Q: What does r2SCAN give for intermetallic TiV2Mo (P4/mmm)?
A: The plasma energy ħω_p is 4.95 eV, the RMS Fermi velocity is 3.62 ×10⁵ m/s, the ρλ is 7.66 ×10⁻¹⁶ Ω m², the lowest plasma frequency ωp is 3.88 eV, the max. plasma freq. is 5.40 eV and the ρ0λ along the best axis is 6.43 ×10⁻¹⁶ Ω m².

Q: What does r2SCAN give for Sr2YSnO6 (P21/c)?
A: The plasma energy ħω_p is 0.73 eV, the RMS Fermi velocity is 0.82 ×10⁵ m/s, the ρλ is 81.7 ×10⁻¹⁶ Ω m², the lowest plasma frequency ωp is 0.58 eV, the max. plasma freq. is 0.86 eV and the ρ0λ along the best axis is 65.5 ×10⁻¹⁶ Ω m².

Q: What does r2SCAN+rVV10 give for CaY5As6 (C2/m)?
A: The plasma energy ħω_p is 2.85 eV, the RMS Fermi velocity is 5.90 ×10⁵ m/s, the ρλ is 37.3 ×10⁻¹⁶ Ω m², the lowest plasma frequency ωp is 2.82 eV, the max. plasma freq. is 2.86 eV and the ρ0λ along the best axis is 37.1 ×10⁻¹⁶ Ω m².

Task: estimate the r2SCAN result for intermetallic Tc2Al (I4/mmm).
Answer: plasma energy ħω_p 4.96 eV, RMS Fermi velocity 4.73 ×10⁵ m/s, ρλ 10.7 ×10⁻¹⁶ Ω m², lowest plasma frequency ωp 4.39 eV, max. plasma freq. 5.21 eV and ρ0λ along the best axis 9.84 ×10⁻¹⁶ Ω m²

Q: What does r2SCAN give for La4Ni2In5 (P2/m)?
A: The plasma energy ħω_p is 3.32 eV, the RMS Fermi velocity is 3.93 ×10⁵ m/s, the ρλ is 18.9 ×10⁻¹⁶ Ω m², the lowest plasma frequency ωp is 2.68 eV, the max. plasma freq. is 4.12 eV and the ρ0λ along the best axis is 13.8 ×10⁻¹⁶ Ω m².

Task: estimate the r2SCAN result for intermetallic Y6Mg5In (Cmmm).
Answer: plasma energy ħω_p 3.01 eV, RMS Fermi velocity 3.02 ×10⁵ m/s, ρλ 17.8 ×10⁻¹⁶ Ω m², lowest plasma frequency ωp 2.74 eV, max. plasma freq. 3.33 eV and ρ0λ along the best axis 14.8 ×10⁻¹⁶ Ω m²

Q: What does r2SCAN give for Sc2RhGe2 (scandium rhodium germanide) (C2/m)?
A: The plasma energy ħω_p is 2.62 eV, the RMS Fermi velocity is 3.41 ×10⁵ m/s, the ρλ is 25.6 ×10⁻¹⁶ Ω m², the lowest plasma frequency ωp is 2.07 eV, the max. plasma freq. is 3.00 eV and the ρ0λ along the best axis is 19.6 ×10⁻¹⁶ Ω m².

Task: estimate the r2SCAN result for U4Tc7Ge6 (uranium technetium germanide) (Im-3m).
Answer: plasma energy ħω_p 2.21 eV, RMS Fermi velocity 2.67 ×10⁵ m/s, ρλ 31.9 ×10⁻¹⁶ Ω m² and spin polarization of the current -59 %